Calculations on interstitial Ni in monoclinic HfO2 in P21/c (net spin 0 μB at charge +2 and 1 μB at charge +1) with HISS (remark: a lower electronic state was found; such values missed their lab check) yield an emission width at 0 K (electron capture at charge +2) of 0.67 eV.
Calculations on the Zn_{Si}–Cr_{i} center in silicon (spin state with total moment 4 μB for defect charge 0 and 5 μB for defect charge -1) with HISS (remark: such values missed their lab check) yield an emission width at 0 K (electron capture at charge 0) of 0.10 eV.
Calculations on the S_{C}–N_{i} center in 4H-silicon carbide (C(h) site, total magnetization 1 μ_B (q = 0) and 0 μ_B (q = -1), metastable structure at q = -1) with HISS (remark: one charge is never the lowest (negative U); such values missed their lab check) yield an emission width at 0 K (hole capture at charge -1) of 0.51 eV.
With HISS, we obtain for Hg on Al's site in alpha-Al2O3 in R-3c (net spin 1 μB at charge +2 and 2 μB at charge +1) (remark: such values missed their lab check) an emission width at 0 K (electron capture at charge +2) of 0.74 eV.
Calculations on the S_{O}–V_{Ga} center in monoclinic gallium(III) oxide (CN(Ga site) = 4 O at 1.84 Å on average, CN(O site) = 3 Ga at 1.87 Å on average, total moment 1 μ_B in the 0 charge state and 0 μ_B in the -1 charge state) with DD-r2SCAN (remark: the same atoms are lower as another defect; the host also self-traps holes; such values missed their lab check) yield an emission width at 0 K (hole capture at charge -1) of 0.50 eV.
Calculations on the point defect W_{C} in cubic diamond (carbon) (spin state with total moment 1 μB for defect charge +1 and 2 μB for defect charge 0) with DD-r2SCAN (remark: such values missed their lab check) yield an emission width at 0 K (electron capture at charge +1) of 0.20 eV and an emission width at 0 K (hole capture at charge 0) of 0.15 eV.
Calculations on the point defect Fe_{i} in gallium(III) nitride (spin state with total moment 4 μB for defect charge +2 and 3 μB for defect charge +1) with HISS (remark: such values missed their lab check) yield an emission width at 0 K (electron capture at charge +2) of 0.44 eV and an emission width at 0 K (hole capture at charge +1) of 0.41 eV.
Calculations on Ge on Si's site next to Ge on Si's site in beta-Si3N4 in P63/m (net spin 1 μB at charge -1 and 0 μB at charge -2, in a metastable form at charge -2) with r2SCAN (remark: one charge is never the lowest (negative U); such values missed their lab check) yield an emission width at 0 K (hole capture at charge -2) of 0.63 eV.